Computed values

| Crystal | Space group | Case | Theory | Remark | Result |
|---|---|---|---|---|---|
| amorphous phase of In-Ga-Zn-O with 1:3:2 cation stoichiometry | - | Ga atom (neighbours O at 1.80, 1.80 and 1.81 Å; nearest metal Zn at 2.99 Å; 1.82 Å from the defect) at an O vacancy (charge +1; the missing O was bonded to 2 In, 1 Ga and 1 Zn; nearest metals In at 1.7 Å, Ga at 1.8 Å, Zn at 2.6 Å, In at 2.6 Å and Ga at 3.7 Å) | HSE06 on r2SCAN geometries | not checked against measurements; a learned potential made the glass; this method's Ga and In couplings were 30 to 70% too small in two measured radicals; the isotropic part lacks core polarization; this form is never the stable one in HSE06 | ⁶⁹Ga Fermi-contact hyperfine constant 196 MHz; ⁶⁹Ga principal hyperfine coupling (smallest in magnitude) 163 MHz; principal ⁶⁹Ga HFCC (middle in magnitude) 164 MHz; largest-magnitude principal value of the ⁶⁹Ga hyperfine tensor 261 MHz |
| InGaZnO$_4$:Zr (R3m, 25% substitution on the In site, [Zr] = 3.1×10²¹ cm⁻³) | - | layered Ga/Zn ordering, periodically repeated neutral impurities, r2SCAN lattice of the pure host crystal, spin-orbit coupling not included | TASK on r2SCAN geometries | not checked against measurements | folding-corrected band slope dE/dk at the Fermi surface relative to the undoped band's 0.85; Bloch character of the unfolded band at the Fermi energy 78 %; Zr-projected weight of the band at E$_F$ 12 %; fraction of the band on the replaced host atom prior to doping, at the Fermi surface 5.8 % |
| amorphous SiO$_2$ with 4.1 OH/nm² | - | reaction O-H* + CoCp2 → O-Co(C5H5)* + CpH (CoCp2 = bis(cyclopentadienyl)cobalt) at a full inhibitor layer of acetic acid (bound by AcOH + OH* → C2H3O2* + H2O; 3.4 per nm²), less one molecule per cell,, surface cell area 1.45 nm², p = 10 Pa | transition-state theory on rev-vdW-DF2//r2SCAN+rVV10 | not checked against measurements; its electronic state is in doubt; one patch of a glass that a learned potential made; the slab has a lower form; with estimated vibrations | log10 of the net turnover frequency in s⁻¹ at 150 °C, neglecting competing reactions -13.5; log10 of the net turnover frequency in s⁻¹ at 250 °C, neglecting competing reactions -11.1; log10 of the net turnover frequency in s⁻¹ at 350 °C, neglecting competing reactions -9.5 |
| low-density a-InGaZnO$_4$ (ρ = 4.75 g/cm³) | - | Zn atom (bonded to 4 O; 3.82 Å from the defect) at an O vacancy (charge +2; the missing O was bonded to 2 In, 1 Ga and 1 Zn; nearest metals Ga at 2.1 Å, In at 2.2 Å, In at 2.7 Å, Zn at 2.9 Å and Ga at 3.1 Å) | HSE06 on r2SCAN geometries | such values missed their lab check; a learned potential made the glass; includes a lasting rearrangement of the glass; the sign means little, as η is near 1 | electric quadrupole interaction constant C_Q(⁶⁷Zn) -30.7 MHz |
| an adlayer of C6H6 on Si-terminated TiSi(210) (axes b < c < a) | - | 1.95 nm² cell | r2SCAN+rVV10//rev-vdW-DF2 | not checked against measurements | average E$_{ads}$ at 4.1 adsorbates/nm², negative for exothermic adsorption -0.66 eV |
| adsorbate-free GaN(10$\bar{1}$0) | - | etch step (*N)2(*NH)GaCl → the surface without it + GaCl(g) (GaCl leaving; once the site has reacted with 1 HCl), simulation box with 0.99 nm² in-plane area | r2SCAN+rVV10 | not checked against measurements; it's only for a move to another site | reaction energy (to the adsorbed products, before desorption) 3.51 eV |
| the gas-phase dissociative electron attachment e⁻ + Ir(PF3) → Ir⁻ + PF3 | - | - | B2GP-PLYP-D3(BJ)//ωB97X-D3(BJ) | not checked against measurements | 0 K thermochemical threshold energy 1.29 eV |
| gaseous NiCl2(NCMe) | - | NCMe: acetonitrile | r2SCAN-D4//PBE0-D3(BJ) | - | energy of the broken-symmetry singlet relative to the triplet 45.4 kJ/mol |
| H_i in a-Ga$_2$O$_3$ | - | 180-atom supercell, sample 2 | HSE06 + transition-state theory with r2SCAN prefactors | a learned potential made the glass; the activation energy is too high, to judge by measurements | log₁₀(D / cm² s⁻¹) at 100 °C for E$_F$ = E$_{CBM}$, including trapping at q = -1 -22.3; log₁₀(D / cm² s⁻¹) at 200 °C for E$_F$ = E$_{CBM}$, including trapping at q = -1 -17.8; log₁₀(D / cm² s⁻¹) at 300 °C for E$_F$ = E$_{CBM}$, including trapping at q = -1 -14.9; log₁₀(D / cm² s⁻¹) at 400 °C for E$_F$ = E$_{CBM}$, including trapping at q = -1 -12.8 |
| 4H-CSi | P6$_3$mc, #186 | Pb$_{\mathrm{C}}$ center, polytype 4H, site C_h, charge state 0 | DFT-r2SCAN | - | Pb–Si distance to the 3 nearest Si neighbors 2.30 Å; harmonic lead–silicon stretch constant for the 3 closest silicon atoms 17.7 eV/Å²; Pb–Si distance (4th nearest Si atom) 2.31 Å; Pb–Si stretching force constant for the 4th nearest Si atom 16.4 eV/Å² |
| the reaction MoCp(CO)2(NO)* → Mo(CO)2(NO)* + (Cp)* on Mo(110) precovered with 1.1 (Cp) per nm² | - | 1.75 nm² cell | harmonic transition-state theory on RPBE//rev-vdW-DF2 | it may split as it lands; DFT didn't follow the whole path; may be too fast, as any rise to the separated fragments isn't counted | log10 k$_f$(200 °C) in s⁻¹ -15.8; log10 k$_f$(300 °C) in s⁻¹ -10.7; log10 k$_f$(400 °C) in s⁻¹ -7.0 |
| Zr-Ni-Al compound Zr$_5$Ni$_4$Al | P4/m, #83 | after r2SCAN structural relaxation | HSE06 + Boltzmann transport with a constant mean free path | not checked against measurements | transverse orbital magnetoresistance Δρ/ρ at Bλ = 100 T nm (averaged over three axes) 1.3 %; transverse orbital magnetoresistance Δρ/ρ at Bλ = 1000 T nm (averaged over three axes) 34 %; relative resistivity change from orbital motion in a longitudinal magnetic field, averaged over three axes at Bℓ = 100 T nm 0.63 %; relative resistivity change from orbital motion in a longitudinal magnetic field, averaged over three axes at Bℓ = 1000 T nm 11 % |
| lone Mo adatom on two epitaxial Cu monolayers strained to the in-plane lattice of the underlying Ru(0001) | - | - | r2SCAN+rVV10 | this method missed its lab check on metal adatoms; a lower site may have been missed; the adatom is metastable, as it's lower once it enters or rearranges the surface; functionals disagree on its spin; the added element's arrangement is assumed | E$_{ad}$, free-atom reference (negative for exothermic adsorption) -2.438 eV |
| single In atom on a freestanding h-BN sheet, one layer thick, with one N atom removed | - | - | RPBE on r2SCAN+rVV10 geometries | not checked against measurements | activation energy for passing through the sheet from above, starting from the landing site 5.47 eV; penetration barrier from below, relative to the landing site 5.47 eV |
| β-Si$_3$N$_4$ (0001) facet functionalized with NH$_2$ at 6.0/nm² and NH at 6.0/nm² | - | surface N atom (bonded to 2 Si, and to Ga of the adsorbate; 1.4 Å below the adsorbate-free surface's top heavy atom) beside the adsorbed product of the step N-H* + GaEt3 → N-GaEt2* + C2H6, adsorption density 0.67 nm⁻² | r2SCAN ΔSCF on r2SCAN+rVV10 geometries | its lab check passed, but had no case like this; the product may have lower forms | N 1s core ionization energy (relative to the vacuum level of the surface with no adsorbate, calibrated using one experimental peak) 400.00 eV; ΔE$_B$(N 1s) relative to the substrate line -0.42 eV; N 1s initial-state shift vs. the substrate line -0.23 eV; final-state contribution to the N 1s core-level shift relative to the substrate peak -0.19 eV |
| PH$_3$* dissociation to PH$_2$* + H* on the CoSi(100) surface exposing both Co and Si | - | - | r2SCAN+rVV10//rev-vdW-DF2 | not checked against measurements; the slab's lower magnetic state isn't used | ΔE of reaction with adsorbates at infinite separation 0.16 eV |